- CdAlAsO [Pca21, no. 29]: PBEsol0 Debye temperature Θ_D from the average sound velocity 298.2 K
- TiRuPdGa [I-4m2, no. 119]: PBEsol Debye temperature Θ_D from the average sound velocity 409.8 K
- Hf3Ni6Zn2Ga [Immm, no. 71]: PBEsol Debye temperature Θ_D from the average sound velocity 296.4 K
- Au2Ag3 [Immm, no. 71]: PBEsol Debye temperature Θ_D from the average sound velocity 209.5 K
- TiNbWN3 [Cm, no. 8]: PBEsol Debye temperature Θ_D from the average sound velocity 750.4 K
- Y2Ga [I4/mmm, no. 139]: PBEsol Debye temperature Θ_D from the average sound velocity 283.7 K
- Cs2KLa3Se6 [C2/m, no. 12]: PET-MAD-S 1.6 (machine-learned potential) Debye temperature Θ_D from the average sound velocity 225.8 K
- Cd2Zn2S3Se [Amm2]: PBEsol Debye temperature Θ_D from the average sound velocity 258.5 K
- ordered Sr0.5Ca0.5S [R-3m, no. 166]: PBEsol Debye temperature Θ_D from the average sound velocity 386.0 K
- CuAsO4 [I-4, no. 82]: PBEsol Debye temperature Θ_D from the average sound velocity 353.4 K
- Ge4S2SeTe [Cm, no. 8]: PBEsol Debye temperature Θ_D from the average sound velocity 255.5 K
- TlInMo2O8 [P-3m1, no. 164]: LDA Debye temperature Θ_D from the average sound velocity 196.3 K
- ScGa3O6 [P-6m2]: PBEsol Debye temperature Θ_D from the average sound velocity 476.1 K
- ScCuOTe [P4/nmm, no. 129]: PBEsol Debye temperature Θ_D from the average sound velocity 325.4 K
- HgMg4S5 [I-4m2]: HSE06 Debye temperature Θ_D from the average sound velocity 291.2 K
- 4H-SiC, initial space group P63mc: PBEsol Debye temperature Θ_D from the average sound velocity 1144 K; vs observed: Debye temperature 1300 K (4H, 300 K)